r2SCAN run on Ag3AlBa4 in Pmm2 finished: volume-normalized absorption cross section of a small nanosphere in water (400–700 nm) = 36 μm²/μm³, volume-normalized absorption cross section of a small nanosphere in water (700–1350 nm) = 7.9 μm²/μm³
r2SCAN run on CdF8Pb3 in Pm-3m finished: average QTAIM atomic volume of Pb = 20.6 Å3, average QTAIM atomic volume of Cd = 14.5 Å3, average QTAIM atomic volume of F = 14.4 Å3
r2SCAN run on ScCoSi3 in Cmmm finished: average QTAIM atomic volume of Sc = 10.9 Å3, average QTAIM atomic volume of Co = 15.4 Å3, average QTAIM atomic volume of Si = 16.3 Å3
r2SCAN+rVV10 run on CaYAuTe3 in P21/m finished: enthalpy of formation = -1.33 eV/atom
r2SCAN run on Ag3Al2Ca2 in C2/m finished: EFG tensor eigenvalue Vzz for Ca = 1.48 ×10²¹ V/m², EFG asymmetry parameter η at the Ca site = 0.77, Ca quadrupolar coupling constant CQ (absolute value) = 1.46 MHz, highest Ca NQR frequency = 0.293 MHz, EFG tensor eigenvalue Vzz for Al = -0.68 ×10²¹ V/m², EFG asymmetry parameter η at the Al site = 0.32
r2SCAN run on As2Sc5Se2 in Cmce finished: dNN(Sc–As) = 2.70 Å, dNN(Sc–Se) = 2.71 Å
r2SCAN+rVV10 run on Bi2Se6Tl3Y in C2/m finished: E_hull = 2 meV/atom, cohesive energy (E_coh) = 3.60 eV/atom, crystal density = 7.54 g/cm3, SOC-corrected formation energy = -0.787 eV/atom
r2SCAN run on Ga6LaNi in P4/mmm finished: mean Bader charge on lanthanum atoms = 1.43 e, mean Bader charge on nickel atoms = -0.57 e, mean Bader charge on gallium atoms = -0.14 e
r2SCAN+rVV10 run on AsSb3 in R-3m finished: unscreened Drude ħω_p = 8.32 eV, unscreened plasma energy (minimum over polarisation directions) = 8.17 eV, energy of the lowest plasmon mode = 5.45 eV, quasi-static Q_LSPR (−ε1/ε2) at 633 nm = 4.3, αs (opaque sample) = 7 %, fraction of daylight transmitted by a 10-nm-thick film = 16 %
r2SCAN+rVV10 shifted to the HSE06 gap run on BrLa3Te4 in Pnma finished: refractive index na at 589 nm = 3.35, refractive index at 589 nm for light polarized along b = 3.32, refractive index at 589 nm for light polarized along c = 3.38
r2SCAN run on SrIr2Al3 in Cmcm finished: N(EF) = 0.37 per eV per atom
r2SCAN run on Ti5CoNi4 in P4/mmm finished: dNN(Ti–Ni) = 2.51 Å, dNN(Ti–Co) = 2.58 Å